orthorhombic BeHF (space group I2₁2₁2₁)
functional: B1WC
calculated E_g: 7.61 eV